Relaxed structures from a DFT study of Rh on Ga's site in GaP (F-43m)

They can include metastable forms and reference structures, such as a clean host or a free molecule. Learned potentials proposed many of the starting structures, and made any amorphous part.

A periodic cell (Ga107P108Rh, charge -2, net moment 2 μB), relaxed in HSE06:
216
Lattice="0 0 16.3558 0 16.3559 0 -16.3559 0 0" pbc="T T T"
Ga -13.679 2.671 0.045
Ga -8.178 2.722 0
Ga -10.912 5.443 0.005
Ga -13.634 8.176 0.001
Ga -8.182 8.182 0
Ga -2.722 8.178 0
Ga -16.352 10.923 0.003
Ga -5.443 10.912 0.005
Ga -8.176 13.633 0.001
Ga -2.671 13.679 0.045
Ga -10.923 16.352 0.004
P -15.036 1.259 1.319
P -1.258 15.038 1.317
P -9.544 1.361 1.363
P -4.066 1.359 1.356
P -12.274 4.08 1.358
P -6.811 4.087 1.362
P -1.359 4.066 1.356
P -14.994 6.809 1.361
P -9.541 6.813 1.362
P -4.087 6.811 1.362
P -12.266 9.539 1.364
P -6.813 9.541 1.362
P -1.361 9.544 1.363
P -14.988 12.275 1.368
P -9.539 12.265 1.364
P -4.08 12.275 1.358
P -12.275 14.988 1.368
P -6.809 14.994 1.361
Ga -13.647 0.03 2.708
Ga -8.176 -0.001 2.722
Ga -16.311 2.671 2.676
Ga -10.911 2.724 2.727
Ga -5.434 2.711 2.711
Ga -13.63 5.441 2.725
Ga -8.176 5.447 2.723
Ga -2.711 5.434 2.711
Ga -10.905 8.175 2.725
Ga -5.447 8.176 2.723
Ga 0.001 8.176 2.722
Ga -13.637 10.91 2.719
Ga -8.175 10.905 2.725
Ga -2.724 10.911 2.727
Ga -10.91 13.637 2.719
Ga -5.441 13.631 2.725
Ga -0.03 13.648 2.707
Ga -2.67 16.311 2.676
P -12.257 1.36 4.099
P -6.81 1.363 4.086
P -1.357 1.357 4.071
P -14.997 4.08 4.081
P -9.54 4.088 4.088
P -4.084 4.084 4.084
P -12.267 6.813 4.088
P -6.814 6.814 4.086
P -1.363 6.81 4.085
P -14.992 9.539 4.09
P -9.54 9.54 4.088
P -4.088 9.54 4.088
P -12.267 12.267 4.089
P -6.812 12.267 4.088
P -1.36 12.257 4.098
P -14.988 14.988 4.08
P -9.539 14.992 4.09
P -4.079 14.998 4.081
Ga -13.629 2.724 5.444
Ga -8.177 2.723 5.447
Ga -2.712 2.712 5.435
Ga -16.35 5.443 5.444
Ga -5.447 5.447 5.444
Ga -8.177 8.177 5.45
Ga -2.723 8.176 5.447
Ga -10.906 10.906 5.449
Ga -13.637 13.637 5.445
Ga -2.724 13.629 5.444
Ga -16.352 16.352 5.433
Ga -5.443 16.35 5.444
Ga -10.902 0.003 5.454
Ga -10.905 5.449 5.451
Ga -13.631 8.175 5.45
Ga -5.449 10.905 5.451
Ga -0.004 10.902 5.453
Ga -8.175 13.631 5.45
P -14.993 1.361 6.812
P -9.54 1.364 6.816
P -4.086 1.363 6.811
P -12.268 4.088 6.816
P -6.816 4.09 6.81
P -1.363 4.086 6.811
P -14.994 6.813 6.815
P -9.542 6.815 6.814
P -4.09 6.816 6.81
P -12.267 9.54 6.815
P -6.815 9.542 6.814
P -1.364 9.54 6.816
P -14.992 12.266 6.816
P -9.54 12.267 6.815
P -4.088 12.268 6.816
P -12.266 14.992 6.817
P -6.813 14.994 6.815
P -1.361 14.993 6.812
Ga -13.634 -0.001 8.179
Ga -8.182 0 8.173
Ga -2.722 0 8.178
Ga -10.909 2.723 8.179
Ga -5.451 2.725 8.171
Ga 0 2.722 8.178
Ga -13.633 5.447 8.18
Ga -8.179 5.45 8.177
Ga -2.725 5.451 8.171
Ga -10.906 8.177 8.179
Ga -5.45 8.179 8.177
Ga 0 8.182 8.173
Ga -13.631 10.905 8.18
Ga -8.177 10.906 8.179
Ga -2.723 10.909 8.179
Ga -10.906 13.631 8.18
Ga -5.447 13.633 8.179
Ga 0.001 13.634 8.179
P -12.271 1.363 9.546
P -6.827 1.367 9.529
P -1.363 1.363 9.544
P -14.993 4.087 9.545
P -9.546 4.09 9.54
P -4.093 4.093 9.532
P -12.27 6.814 9.542
P -6.817 6.817 9.539
P -1.367 6.827 9.529
P -14.994 9.541 9.543
P -9.542 9.542 9.541
P -4.09 9.546 9.54
P -12.267 12.267 9.543
P -6.814 12.269 9.542
P -1.363 12.27 9.546
P -14.995 14.994 9.547
P -9.541 14.994 9.543
P -4.087 14.993 9.545
Ga -5.466 0.008 10.89
Ga -0.002 0.002 10.924
Ga -13.645 2.71 10.923
Ga -8.184 2.725 10.904
Ga -2.732 2.732 10.904
Ga -10.912 5.447 10.908
Ga -5.453 5.453 10.903
Ga -0.008 5.466 10.89
Ga -13.633 8.176 10.909
Ga -8.179 8.179 10.905
Ga -2.725 8.184 10.904
Ga -16.35 10.912 10.912
Ga -10.905 10.905 10.907
Ga -5.447 10.912 10.908
Ga -13.63 13.63 10.915
Ga -8.176 13.633 10.908
Ga -2.711 13.645 10.922
Ga -10.912 16.35 10.912
P -4.118 1.368 12.238
P -1.368 4.117 12.238
P -15 1.359 12.29
P -9.545 1.363 12.27
P -12.272 4.084 12.272
P -6.823 4.093 12.262
P -14.993 6.811 12.268
P -9.546 6.815 12.266
P -4.093 6.823 12.262
P -12.268 9.54 12.267
P -6.816 9.546 12.266
P -1.363 9.545 12.27
P -14.997 12.275 12.276
P -9.54 12.268 12.267
P -4.084 12.272 12.271
P -12.275 14.997 12.276
P -6.811 14.993 12.268
P -1.359 15 12.29
Ga -8.178 -0.001 13.633
Ga -2.729 0.046 13.628
Ga -10.921 2.712 13.644
Ga -5.452 2.732 13.624
Ga -0.046 2.728 13.628
Ga -13.645 5.433 13.645
Ga -8.184 5.451 13.631
Ga -2.732 5.452 13.624
Ga -10.909 8.176 13.633
Ga -5.451 8.184 13.631
Ga 0 8.178 13.633
Ga -13.628 10.911 13.631
Ga -8.176 10.909 13.633
Ga -2.712 10.92 13.644
Ga -10.911 13.628 13.631
Ga -5.434 13.645 13.645
Ga -16.31 13.679 13.686
Ga -13.679 16.31 13.686
P -1.42 1.419 14.938
P -12.284 1.357 14.998
P -6.812 1.363 14.992
P -15 4.066 14.997
P -9.545 4.086 14.993
P -4.118 4.118 14.987
P -12.27 6.81 14.993
P -6.827 6.827 14.989
P -1.364 6.811 14.992
P -14.993 9.544 14.994
P -9.539 9.539 14.992
P -4.086 9.545 14.993
P -12.256 12.256 14.996
P -6.81 12.27 14.993
P -1.357 12.284 14.998
P -9.544 14.993 14.994
P -4.067 15 14.997
P -15.035 15.035 15.098
Rh -0.075 0.077 16.277
Ga -2.73 2.729 16.31
Ga -5.466 5.466 16.348
Ga -13.646 13.646 16.326
Ga -5.432 0.002 16.354
Ga -0.002 5.432 16.354
Ga -10.902 10.902 16.352

A periodic cell (Ga107P108Rh, charge -1, net moment 3 μB), relaxed in HSE06:
216
Lattice="0 0 16.3558 0 16.3559 0 -16.3559 0 0" pbc="T T T"
Ga -10.907 0 0
Ga -13.63 2.723 0
Ga -8.177 2.724 -0.001
Ga -10.906 5.453 -0.001
Ga -5.45 5.451 -0.001
Ga -8.179 8.18 -0.001
Ga -2.726 8.181 0
Ga -5.449 10.904 0
P -14.994 1.366 1.365
P -9.54 1.363 1.363
P -4.087 1.361 1.361
P -12.267 4.09 1.363
P -6.814 4.088 1.363
P -1.363 4.088 1.362
P -14.993 6.817 1.362
P -9.542 6.816 1.363
P -4.089 6.814 1.363
P -12.269 9.543 1.361
P -6.816 9.541 1.363
P -1.362 9.539 1.365
P -14.995 12.269 1.353
P -9.543 12.267 1.362
P -4.092 12.268 1.365
P -12.265 14.992 1.365
P -6.814 14.993 1.362
P -1.362 14.992 1.354
Ga -13.629 0 2.723
Ga -8.177 -0.001 2.725
Ga -10.905 2.726 2.725
Ga -5.449 2.723 2.723
Ga 0.002 2.726 2.726
Ga -13.631 5.453 2.724
Ga -8.178 5.452 2.725
Ga -2.725 5.451 2.725
Ga -10.907 8.181 2.723
Ga -5.452 8.179 2.725
Ga -0.003 8.178 2.725
Ga -13.637 10.911 2.717
Ga -8.179 10.905 2.724
Ga -2.727 10.903 2.722
Ga -10.904 13.633 2.725
Ga -5.452 13.628 2.726
Ga 0 13.63 2.715
Ga -2.719 16.349 2.718
P -12.267 1.363 4.09
P -6.814 1.363 4.089
P -1.363 1.362 4.088
P -14.993 4.09 4.09
P -9.541 4.089 4.089
P -4.089 4.088 4.089
P -12.267 6.816 4.088
P -6.815 6.815 4.089
P -1.363 6.814 4.09
P -14.993 9.542 4.087
P -9.542 9.541 4.088
P -4.089 9.541 4.09
P -12.268 12.267 4.087
P -6.816 12.267 4.09
P -1.363 12.268 4.087
P -14.994 14.993 4.087
P -9.54 14.993 4.09
P -4.088 14.993 4.088
Ga -10.905 -0.001 5.453
Ga -5.45 -0.001 5.451
Ga -13.631 2.724 5.453
Ga -8.178 2.725 5.452
Ga -2.725 2.724 5.451
Ga -10.905 5.452 5.452
Ga -5.451 5.452 5.452
Ga -0.001 5.452 5.452
Ga -13.631 8.18 5.45
Ga -8.178 8.179 5.452
Ga -2.725 8.179 5.453
Ga -10.906 10.905 5.45
Ga -5.45 10.905 5.453
Ga 0 10.906 5.452
Ga -13.632 13.63 5.452
Ga -8.178 13.631 5.452
Ga -2.724 13.63 5.452
Ga 0 16.354 5.452
P -14.993 1.362 6.816
P -9.541 1.363 6.816
P -4.089 1.363 6.815
P -12.267 4.088 6.815
P -6.815 4.089 6.815
P -1.363 4.09 6.814
P -14.993 6.814 6.813
P -9.541 6.815 6.815
P -4.089 6.815 6.816
P -12.267 9.541 6.814
P -6.815 9.541 6.815
P -1.363 9.542 6.816
P -14.994 12.268 6.816
P -9.54 12.267 6.813
P -4.088 12.267 6.816
P -12.268 14.993 6.816
P -6.816 14.993 6.814
P -1.362 14.992 6.817
Ga -8.178 -0.001 8.18
Ga -2.726 0 8.182
Ga -10.906 2.723 8.181
Ga -5.451 2.725 8.179
Ga -0.002 2.725 8.179
Ga -13.631 5.451 8.179
Ga -8.178 5.452 8.179
Ga -2.725 5.452 8.18
Ga -16.354 8.178 8.178
Ga -10.905 8.179 8.178
Ga -5.449 8.18 8.18
Ga -13.63 10.904 8.181
Ga -8.177 10.905 8.179
Ga -2.719 10.911 8.186
Ga -10.904 13.628 8.178
Ga -5.451 13.632 8.179
Ga 0 13.63 8.188
Ga -13.637 16.349 8.186
P -12.269 1.361 9.543
P -6.815 1.363 9.541
P -1.361 1.364 9.54
P -14.993 4.088 9.542
P -9.541 4.088 9.541
P -4.089 4.089 9.541
P -12.267 6.814 9.54
P -6.814 6.815 9.541
P -1.363 6.816 9.542
P -14.994 9.539 9.538
P -9.54 9.541 9.54
P -4.087 9.543 9.543
P -12.265 12.268 9.538
P -6.814 12.267 9.542
P -1.362 12.268 9.55
P -9.542 14.993 9.542
P -4.09 14.991 9.54
P -14.994 14.991 9.55
Ga -5.448 0 10.904
Ga -13.637 2.718 10.91
Ga -8.178 2.724 10.905
Ga -2.726 2.722 10.904
Ga -10.905 5.451 10.905
Ga -5.45 5.452 10.905
Ga 0 5.452 10.906
Ga -13.629 8.181 10.903
Ga -8.177 8.179 10.905
Ga -2.719 8.186 10.91
Ga -16.335 10.92 10.92
Ga -10.907 10.903 10.903
Ga -5.444 10.911 10.91
Ga -13.646 13.609 10.92
Ga -8.178 13.63 10.906
Ga -2.708 13.651 10.922
Ga -10.912 16.349 10.91
Ga -0.021 16.338 10.922
P -14.994 1.354 12.268
P -9.542 1.362 12.267
P -4.09 1.364 12.269
P -12.268 4.088 12.266
P -6.816 4.09 12.267
P -1.362 4.087 12.268
P -14.994 6.817 12.267
P -9.54 6.814 12.267
P -4.088 6.816 12.267
P -12.265 9.539 12.267
P -6.814 9.542 12.267
P -1.362 9.55 12.268
P -15.014 12.288 12.286
P -9.543 12.268 12.267
P -4.08 12.268 12.268
P -12.276 14.992 12.268
P -6.813 14.992 12.267
P -1.339 14.969 12.291
Ga -10.904 2.726 13.631
Ga -5.451 2.725 13.627
Ga 0 2.716 13.63
Ga -13.632 5.452 13.63
Ga -8.178 5.452 13.629
Ga -2.724 5.452 13.63
Ga -10.904 8.178 13.627
Ga -5.452 8.178 13.631
Ga 0 8.188 13.63
Ga -13.647 10.921 13.608
Ga -8.178 10.906 13.63
Rh -16.353 13.627 13.632
Ga -10.914 13.63 13.63
Ga -5.441 13.63 13.63
Ga -2.708 16.338 13.609
Ga -8.178 16.354 13.63
Ga -2.71 10.92 13.65
Ga -13.646 16.34 13.65
P -12.265 1.366 14.992
P -6.814 1.362 14.993
P -1.362 1.354 14.991
P -14.994 4.087 14.992
P -9.54 4.09 14.993
P -4.088 4.088 14.993
P -12.268 6.817 14.993
P -6.816 6.814 14.993
P -1.363 6.817 14.992
P -9.543 9.542 14.993
P -4.092 9.539 14.992
P -14.995 9.551 14.991
P -12.277 12.269 14.991
P -6.813 12.268 14.992
P -1.344 12.288 14.972
P -15.014 14.973 14.972
P -9.543 14.993 14.992
P -4.08 14.991 14.991
Ga -2.719 2.718 16.349
Ga -13.637 8.187 16.348
Ga -10.913 10.911 16.348
Ga -0.022 10.921 16.339
Ga -2.71 13.609 16.34
Ga -13.647 13.652 16.339
Ga -16.335 16.34 16.34
Ga -5.444 16.349 16.349
Ga 0 5.452 16.354
Ga -8.178 13.63 16.354

A periodic cell (Ga107P108Rh), relaxed in HSE06:
216
Lattice="0 0 16.3558 0 16.3559 0 -16.3559 0 0" pbc="T T T"
Ga -10.888 0.003 0.011
Ga -13.628 2.721 0.002
Ga -10.903 5.454 -0.001
Ga -13.629 8.181 0.001
Ga -10.884 10.886 0.009
Ga -8.174 13.626 0.001
Ga -13.513 13.607 0.117
P -1.358 4.073 1.347
P -4.073 6.825 1.347
P -1.344 9.581 1.327
P -4.052 12.275 1.326
P -14.983 1.342 1.354
P -9.529 1.373 1.366
P -4.083 1.356 1.357
P -12.267 4.09 1.363
P -6.804 4.096 1.358
P -14.993 6.814 1.357
P -9.535 6.814 1.362
P -12.261 9.534 1.369
P -6.801 9.542 1.355
P -14.965 12.261 1.391
P -9.53 12.261 1.37
P -12.198 15.01 1.432
P -6.81 14.992 1.359
P -1.352 14.987 1.37
Ga -13.619 0.003 2.742
Ga -8.17 0.001 2.726
Ga -2.721 -0.002 2.723
Ga -16.351 2.716 2.715
Ga -10.901 2.73 2.729
Ga -5.444 2.728 2.718
Ga -2.717 5.449 2.708
Ga -13.631 5.454 2.727
Ga -8.172 5.452 2.724
Ga -16.352 8.195 2.704
Ga -10.899 8.173 2.731
Ga -5.443 8.175 2.717
Ga -13.621 10.886 2.746
Ga -8.166 10.897 2.725
Ga -2.714 10.908 2.712
Ga -16.344 13.624 2.733
Ga -5.432 13.631 2.706
Ga -10.866 13.619 2.763
P -12.264 1.373 4.101
P -6.811 1.37 4.084
P -1.36 1.364 4.086
P -14.994 4.088 4.087
P -9.539 4.093 4.091
P -4.084 4.096 4.078
P -12.268 6.814 4.095
P -6.811 6.818 4.085
P -1.357 6.82 4.069
P -14.992 9.53 4.097
P -9.538 9.541 4.092
P -4.081 9.542 4.075
P -12.26 12.261 4.1
P -6.803 12.268 4.078
P -1.36 12.264 4.09
P -14.988 14.994 4.095
P -9.524 14.999 4.105
P -4.086 14.992 4.084
Ga -5.453 0.001 5.443
Ga -2.724 2.734 5.443
Ga -5.451 5.452 5.446
Ga -2.723 8.172 5.439
Ga -5.45 10.898 5.441
Ga -2.727 13.626 5.448
Ga -10.904 0.001 5.459
Ga 0 0.001 5.452
Ga -13.632 2.733 5.46
Ga -8.178 2.727 5.452
Ga -10.905 5.452 5.457
Ga -0.001 5.46 5.45
Ga -13.632 8.171 5.466
Ga -8.178 8.176 5.452
Ga -10.905 10.897 5.464
Ga 0 10.899 5.452
Ga -13.629 13.626 5.456
Ga -8.179 13.625 5.451
P -14.996 1.365 6.818
P -9.546 1.37 6.819
P -4.093 1.374 6.801
P -12.272 4.096 6.826
P -6.818 4.094 6.812
P -1.362 4.091 6.814
P -14.999 6.819 6.836
P -9.545 6.818 6.819
P -4.089 6.815 6.809
P -12.275 9.542 6.829
P -6.818 9.542 6.812
P -1.364 9.531 6.808
P -14.996 12.265 6.815
P -9.552 12.268 6.826
P -4.096 12.262 6.805
P -12.271 14.992 6.82
P -6.833 15 6.796
P -1.368 14.995 6.809
Ga -5.491 13.622 8.139
Ga -13.636 -0.002 8.181
Ga -8.187 0.001 8.177
Ga -2.738 0.005 8.161
Ga -10.912 2.728 8.186
Ga -5.455 2.73 8.174
Ga -0.007 2.72 8.184
Ga -13.639 5.449 8.197
Ga -8.184 5.452 8.179
Ga -2.726 5.455 8.176
Ga -10.913 8.175 8.187
Ga -5.456 8.175 8.174
Ga -0.004 8.196 8.202
Ga -13.641 10.909 8.192
Ga -8.189 10.898 8.18
Ga -2.734 10.89 8.162
Ga -10.924 13.631 8.198
Ga -0.011 13.626 8.171
P -12.273 1.356 9.547
P -6.829 1.374 9.536
P -1.375 1.35 9.542
P -9.552 4.096 9.546
P -4.091 4.092 9.539
P -6.821 6.815 9.541
P -1.363 6.814 9.547
P -9.555 9.542 9.549
P -4.094 9.536 9.536
P -6.825 12.262 9.534
P -1.389 12.267 9.518
P -15.006 14.989 9.535
P -9.546 14.992 9.544
P -4.16 15.012 9.47
P -14.998 4.073 9.556
P -12.283 6.825 9.557
P -15.013 9.585 9.58
P -12.304 12.275 9.578
Ga -2.841 13.618 10.789
Ga -10.906 -0.002 10.909
Ga -5.469 0.005 10.892
Ga -13.65 2.69 10.923
Ga -8.187 2.734 10.906
Ga -2.73 2.723 10.9
Ga -10.922 5.449 10.913
Ga -0.002 5.447 10.912
Ga -5.453 5.455 10.904
Ga -13.644 8.199 10.918
Ga -8.191 8.172 10.907
Ga -2.726 8.183 10.904
Ga -10.918 10.908 10.915
Ga -5.468 10.89 10.896
Ga -8.182 13.626 10.903
Ga -0.041 16.304 10.909
Ga -0.025 10.98 10.952
Ga -13.677 13.652 10.95
P -4.112 12.267 12.24
P -1.466 14.86 12.164
P -15.011 1.301 12.282
P -9.544 1.364 12.269
P -4.088 1.35 12.255
P -12.283 4.073 12.272
P -6.816 4.091 12.267
P -1.36 4.074 12.27
P -14.998 6.818 12.272
P -9.561 6.82 12.273
P -4.082 6.814 12.267
P -6.822 9.531 12.266
P -12.303 9.581 12.286
P -1.365 9.554 12.265
P -9.54 12.264 12.27
P -12.26 14.987 12.278
P -6.821 14.995 12.262
P -15.121 12.402 12.406
Ga -8.178 0.001 13.63
Ga -10.914 2.716 13.634
Ga -5.446 2.72 13.623
Ga 0 2.696 13.629
Ga -13.638 5.447 13.632
Ga -2.718 5.447 13.628
Ga -8.179 5.46 13.629
Ga -10.926 8.195 13.633
Ga -5.428 8.197 13.625
Ga 0.001 8.193 13.631
Ga -8.178 10.899 13.63
Ga -2.678 10.98 13.605
Ga -10.896 13.624 13.642
Ga -5.459 13.626 13.619
Rh -0.002 13.882 13.628
Ga -2.721 16.304 13.589
Ga -13.672 10.974 13.654
Ga -13.644 16.294 13.664
P -1.224 12.402 14.865
P -12.276 1.342 15.003
P -1.347 1.301 14.974
P -6.812 1.365 14.989
P -14.997 4.074 14.989
P -9.543 4.088 14.992
P -4.073 4.073 14.987
P -12.273 6.814 14.993
P -6.794 6.819 14.987
P -1.358 6.818 14.988
P -9.532 9.53 14.994
P -14.989 9.553 14.997
P -4.05 9.584 14.973
P -12.239 12.261 15.02
P -6.815 12.265 14.989
P -9.535 14.994 14.997
P -4.095 14.989 14.98
P -14.896 14.829 15.089
Ga -5.449 -0.002 16.349
Ga -2.706 2.69 16.336
Ga -16.354 5.447 16.348
Ga -5.433 5.449 16.347
Ga -2.711 8.199 16.342
Ga -5.438 10.909 16.344
Ga -16.332 10.973 16.314
Ga -2.68 13.652 16.309
Ga -16.322 16.294 16.341
Ga -8.17 2.733 16.353
Ga -8.164 8.171 16.353

A periodic cell (Ga107P108Rh, charge +2), relaxed in HSE06:
216
Lattice="0 0 16.3558 0 16.3559 0 -16.3559 0 0" pbc="T T T"
Ga -10.888 0 0
Ga -5.47 0 0
Ga -8.178 2.728 0
Ga -2.727 2.727 0.044
Ga -5.444 5.444 0.006
Ga 0 5.47 0
Ga -13.628 8.179 0
Ga -2.728 8.178 0
Ga -10.909 10.91 0.006
Ga 0 10.888 0
Ga -13.627 13.627 0.037
Ga -8.179 13.628 0
Rh -16.343 16.342 0.014
P -15.048 1.321 1.307
P -1.322 15.047 1.309
P -9.538 1.364 1.363
P -4.103 1.363 1.363
P -12.28 4.076 1.368
P -6.816 4.089 1.362
P -1.363 4.103 1.363
P -14.992 6.819 1.363
P -9.546 6.811 1.363
P -4.089 6.816 1.362
P -12.267 9.541 1.362
P -6.811 9.546 1.363
P -1.364 9.538 1.363
P -14.994 12.257 1.361
P -9.541 12.268 1.362
P -4.077 12.28 1.368
P -12.257 14.995 1.361
P -6.819 14.992 1.363
Ga -8.179 0 2.728
Ga -2.737 0.043 2.735
Ga -10.9 2.723 2.723
Ga -5.465 2.738 2.737
Ga -0.043 2.737 2.734
Ga -13.633 5.457 2.723
Ga -8.179 5.454 2.726
Ga -2.738 5.465 2.737
Ga -10.903 8.178 2.726
Ga -5.454 8.179 2.726
Ga 0 8.179 2.728
Ga -13.621 10.895 2.735
Ga -8.178 10.903 2.726
Ga -2.723 10.9 2.723
Ga -16.319 13.626 2.729
Ga -10.895 13.621 2.735
Ga -5.457 13.633 2.723
Ga -13.627 16.319 2.729
P -12.282 1.367 4.073
P -6.817 1.362 4.089
P -1.363 1.363 4.101
P -14.988 4.076 4.076
P -9.544 4.088 4.087
P -4.091 4.091 4.091
P -12.268 6.813 4.087
P -6.816 6.816 4.089
P -1.362 6.817 4.089
P -14.994 9.541 4.088
P -9.541 9.541 4.088
P -4.087 9.544 4.088
P -12.266 12.266 4.09
P -6.813 12.268 4.087
P -1.367 12.282 4.074
P -14.994 14.995 4.098
P -9.541 14.994 4.088
P -4.077 14.988 4.076
Ga -5.448 0.009 5.448
Ga -0.009 5.448 5.448
Ga -16.35 10.909 5.446
Ga -10.909 16.35 5.446
Ga 0 0 5.468
Ga -13.632 2.723 5.455
Ga -8.18 2.727 5.454
Ga -2.737 2.737 5.464
Ga -10.904 5.453 5.452
Ga -5.456 5.456 5.456
Ga -13.629 8.178 5.453
Ga -8.178 8.178 5.453
Ga -2.727 8.18 5.454
Ga -10.901 10.901 5.455
Ga -5.453 10.904 5.452
Ga -13.621 13.621 5.461
Ga -8.178 13.629 5.453
Ga -2.723 13.633 5.455
P -14.992 1.364 6.818
P -9.546 1.361 6.81
P -4.089 1.362 6.816
P -12.268 4.087 6.812
P -6.815 4.088 6.817
P -1.362 4.089 6.816
P -14.993 6.811 6.81
P -9.541 6.815 6.814
P -4.088 6.815 6.817
P -12.267 9.541 6.815
P -6.815 9.541 6.814
P -1.361 9.546 6.81
P -14.994 12.268 6.815
P -9.541 12.267 6.815
P -4.087 12.268 6.812
P -12.267 14.994 6.815
P -6.811 14.993 6.81
P -1.364 14.992 6.818
Ga -13.627 0 8.177
Ga -8.177 0.003 8.179
Ga -2.728 0 8.178
Ga -10.901 2.727 8.176
Ga -5.453 2.727 8.181
Ga 0 2.728 8.178
Ga -13.629 5.454 8.176
Ga -8.178 5.454 8.178
Ga -2.727 5.453 8.181
Ga -10.903 8.178 8.177
Ga -5.453 8.178 8.178
Ga -0.003 8.177 8.179
Ga -13.629 10.903 8.178
Ga -8.178 10.903 8.177
Ga -2.727 10.901 8.176
Ga -10.903 13.63 8.178
Ga -5.454 13.629 8.177
Ga 0 13.628 8.177
P -12.267 1.362 9.539
P -6.808 1.361 9.548
P -1.364 1.364 9.537
P -14.994 4.089 9.539
P -9.539 4.088 9.54
P -4.086 4.086 9.546
P -12.267 6.816 9.54
P -6.814 6.814 9.542
P -1.36 6.808 9.548
P -14.993 9.546 9.545
P -9.541 9.541 9.541
P -4.088 9.539 9.54
P -12.268 12.269 9.542
P -6.816 12.267 9.54
P -1.362 12.267 9.539
P -14.992 14.993 9.536
P -9.546 14.993 9.545
P -4.089 14.994 9.539
Ga -10.908 0.009 10.908
Ga 0 0 10.886
Ga -13.619 2.738 10.891
Ga -8.174 2.727 10.902
Ga -2.722 2.722 10.903
Ga -16.35 5.444 10.912
Ga -10.899 5.456 10.9
Ga -5.452 5.452 10.904
Ga -13.629 8.179 10.902
Ga -8.178 8.178 10.902
Ga -2.727 8.175 10.903
Ga -10.904 10.904 10.903
Ga -5.456 10.899 10.9
Ga -0.009 10.908 10.908
Ga -13.633 13.633 10.899
Ga -8.179 13.629 10.902
Ga -2.738 13.619 10.891
Ga -5.444 16.35 10.912
P -14.992 1.363 12.253
P -9.539 1.362 12.266
P -4.069 1.364 12.287
P -12.265 4.091 12.265
P -6.81 4.086 12.269
P -1.364 4.069 12.287
P -14.994 6.816 12.266
P -9.539 6.816 12.268
P -4.086 6.81 12.27
P -12.268 9.544 12.268
P -6.815 9.539 12.268
P -1.362 9.539 12.266
P -14.988 12.28 12.279
P -9.544 12.268 12.268
P -4.091 12.265 12.265
P -12.28 14.988 12.279
P -6.816 14.994 12.266
P -1.363 14.992 12.253
Ga -13.621 0.044 13.618
Ga -8.178 0 13.628
Ga -16.311 2.727 13.628
Ga -10.892 2.737 13.619
Ga -5.452 2.722 13.634
Ga -13.619 5.465 13.618
Ga -8.174 5.453 13.629
Ga -2.722 5.453 13.634
Ga -10.901 8.18 13.628
Ga -5.453 8.175 13.629
Ga 0 8.178 13.628
Ga -13.632 10.901 13.633
Ga -8.18 10.901 13.628
Ga -2.737 10.892 13.619
Ga -10.9 13.633 13.633
Ga -5.465 13.619 13.618
Ga -0.043 13.622 13.619
Ga -2.727 16.311 13.629
P -12.254 1.363 14.993
P -6.818 1.364 14.992
P -14.992 4.103 14.993
P -9.539 4.089 14.993
P -4.069 4.069 14.992
P -12.267 6.817 14.993
P -6.808 6.808 14.995
P -1.364 6.819 14.992
P -14.992 9.538 14.992
P -9.546 9.546 14.995
P -4.089 9.539 14.993
P -12.282 12.282 14.989
P -6.817 12.267 14.994
P -1.363 12.254 14.993
P -15.048 15.049 15.035
P -9.538 14.992 14.992
P -4.103 14.992 14.993
P -1.29 1.29 15.065
Ga -13.621 2.737 16.312
Ga -10.908 5.448 16.347
Ga -5.448 10.908 16.347
Ga -2.737 13.621 16.312
Ga -8.177 8.177 16.353
